1. O interstitial near the interfaces of HfO2 on SiO2 on Si(110), 7.1 Å into the Si from interface 1, the upper (110) face of Si against SiO2, bonded to 2 Si at charge 0: r²SCAN (remark: one site in one model; shallow levels aren't counted) q for all EF within the Si band gap 0.00 e
2. interstitial O atom near the interface of a Si4O5N2 layer on Si(001), 0.6 Å into the Si from interface 1, bonded to 2 Si at charge 0: TASK (remark: one site in one model; shallow levels aren't counted) q for all EF within the Si band gap 0.00 e
3. interstitial O near the interface of Si2N2O on Si(001), 4.4 Å into the amorphous Si2N2O from interface 1, bonded to 2 Si at charge 0, bonded to 3 Si at charge -2: TASK (remark: one site in one model; shallow levels aren't counted; includes a wider rearrangement of the stack) q for all EF within the Si band gap 0.00 e
4. C on Si's site near the interface of SiO2 on Si(001) (model 3), 1.4 Å into the amorphous SiO2 from interface 2, at a site bonded to 4 O: HSE (remark: one site in one model; shallow levels aren't counted) q for all EF within the Si band gap 0.00 e